Cs2LaBiS4 (P2/m, No. 10) by PBEsol+D3(BJ) → mean atomic volume 29.4 Å³ per atom
Mg7S3Te4 (Imm2, No. 44) by HISS → computed bandgap energy 2.94 eV
Mg2Ir2Al (Immm, No. 71) by r2SCAN meta-GGA → mean atomic volume 16.8 Å³ per atom
Sn5Si3 (Cm, No. 8) by r2SCAN+SOC → formation energy from the elements 0.14 eV/atom
Na2Ti2O5 (C2/m) by DFT (PBEsol) → mean atomic volume 13.5 Å³ per atom
wurtzite AlN (P63mc), +3% shear strain between [1-100] and [11-20] by HSE06+BSE → 589 nm refractive index with excitonic contributions included 2.212 [measured: unstrained AlN (wurtzite, P63mc): refractive index 2.15 (300 K, infrared)]
V3C2N (Immm, No. 71), +1.5% (001) biaxial strain by DFT (PBEsol) → lowest Γ-point phonon frequency excluding acoustic modes (imaginary reported as negative) 80.32 cm-1
2H-Ag, +2% (11-20) biaxial strain by HSE06 hybrid DFT (remark: without LO-TO splitting) → ω_max(Γ) 147 cm-1
CaTi2Ir2 (I4/mmm, No. 139) by MACE-MPA-0 (machine-learned potential) → stiffness matrix element C44 33.35 GPa, VRH Poisson's ratio 0.362, v_L (polycrystal) 4.299 km/s, transverse sound velocity v_t of the polycrystalline aggregate 1.996 km/s, Debye temperature Θ_D from the average sound velocity 248.2 K
MgCN2 (R-3m, No. 166), uniaxially strained by -0.8% along [11-20] by GLLB-SC → computed bandgap energy 6.28 eV
Mg3ZnO4 (Imm2, No. 44), at 4 GPa by BEEF-vdW → mean atomic volume 11.2 Å³ per atom
La2Y2Sn2O (I4/mmm, No. 139) by LAK → computed bandgap energy 0.00 eV